RPBE//rev-vdW-DF2 gives the reaction step from RhCl(CO)$_2$* and BH$_2$* to Rh(CO)$_2$* and BH$_2$Cl* on the Rh(100) facet (remark: only an estimate, as no saddle converged; further bonds break past the saddle) an E$_{TS}$ − E$_{IS}$, with the reactants adsorbed separately as the initial state of 1.04 eV.

r²SCAN+rVV10 with HSE06 band edges gives Ru on Ge's site in Ge4SeS3 (space group P-1) (an ordered alloy, on the 2i site with 3 S neighbours at a mean 2.44 Å) (remark: a charge may not be stable) a ZPL energy for hole capture by the -1 charge state of 1.01 eV, a structural relaxation energy after a defect of charge -1 captures a hole of 0.40 eV, an average phonon energy for hole capture in charge state -1 of 20 meV, a Huang–Rhys factor (lower bound) for hole capture in the -1 charge state of 20.0, a classical barrier for nonradiative hole capture in charge state -1 of 0.23 eV and a 300 K emission peak width (FWHM) for capture of a VBM hole by the -1 charge state of 0.35 eV.

r²SCAN on PBEsol geometries gives Ru$_{35}$Zr$_{65}$ in the amorphous state (melt-quenched) (remark: not fully relaxed; a learned potential made the glass) a density of states at the Fermi energy N(E$_F$) of 0.85 states/(eV atom).

r²SCAN ΔSCF on r²SCAN+rVV10 geometries gives a Si atom (bonded to O and 3 C) of intact adsorbed SiMe3(OMe) on hydroxylated monoclinic ZrO$_2$(-111) surface (4.5 bridging OH/nm²) (coverage 0.75 per nm²) (remark: not checked against measurements; a bond of the surface opens) a core-level Si 2p3/2 binding-energy shift (relative to Si bonded to O and 3 C in gaseous SiMe3(OMe)) of -0.15 eV, an initial-state part of the Si 2p3/2 shift (relative to Si bonded to O and 3 C in gaseous SiMe3(OMe)) of 0.92 eV and a final-state (screening) part of the Si 2p3/2 shift (relative to Si bonded to O and 3 C in gaseous SiMe3(OMe)) of -1.07 eV.

LC-ωPBE-D3(BJ)/SMD//B3LYP-D4 predicts that the aqueous reaction in which H$_2$O$_2$ combined with HF oxidizes the silicon–silicon bond of SiHF$_2$-SiH$_3$ (a molecular model of silicon) (3 further explicit waters, etchant at 1 mol/L, its parts already together, multistep oxidation) (remark: this method missed its lab check) has a ΔG$_{RC}$ relative to isolated reactants (T = 25 °C) of 21.4 kJ mol⁻¹, a G$_{rel}$ of the intermediate (adduct, 25 °C, separated reactants as reference) of 35.4 kJ mol⁻¹, a free energy of the second TS referenced to infinitely separated reactants (2 Si–O bonds form, Si–Si and O–O break) at 25 °C of 74.9 kJ mol⁻¹ and a Gibbs free energy change from the separated reactants to the product complex at 25 °C of -540.0 kJ mol⁻¹.

harmonic transition-state theory on r²SCAN+rVV10//rev-vdW-DF2 gives the surface step Cu(dmap)2* → Cu(CH$_3$N(CH$_3$)CH$_2$CH(CH$_2$)O)(dmap)* + H* on the Al-terminated θ-CuAl$_2$(001) surface with a precoverage of 3.8 CH$_3$ per nm² (1.83 nm² cell, dmap: 1-dimethylamino-2-propoxide) (remark: the same calculation in rev-vdW-DF2 missed its lab check on clean surfaces' barriers; the surface itself rearranges; the layer rearranges into a higher form than its reference, and a lower one may exist; a pose with a barely broken bond is lower; an adsorbed state may be short-lived; the search may have missed a lower arrangement of the layer; may be too fast, as any rise to the separated fragments isn't counted) a log10 k$_f$(200 °C) in s⁻¹ of -1.5, a log10 k$_f$(300 °C) in s⁻¹ of 1.0 and a log10 k$_f$(400 °C) in s⁻¹ of 2.8.

optB88-vdW//rev-vdW-DF2 gives the reaction HCOOH* → COOH* + H* on Ru(0001) precovered with 4.9 C2H5 per nm² (1.02 nm² cell) (remark: not checked against measurements; the layer has a lower arrangement that the search missed; the search may have missed a lower arrangement of the layer) a reaction energy E$_{rxn}$, non-interacting separate adsorbates of -0.70 eV.

r²SCAN+rVV10 predicts that polar orthorhombic (Pca21) HfO$_2$ with Ce on 12.5% of the cation sites ((111) film at -2% biaxial strain, one quasi-random Hf28Ce4O64 cell, uniform polarization reversal through the tetragonal structure) (remark: not checked against measurements; the tetragonal structure is distorted) has a ferroelectric switching barrier of 53.1 meV per formula unit, an energy of the polarization-reversed state with respect to the starting state, for a fixed dopant arrangement of 11.5 meV per formula unit, a P$_{sp}$ (half the switching charge along c) of 52.4 μC/cm² and a spontaneous polarization in the film thickness direction of 31.2 μC/cm².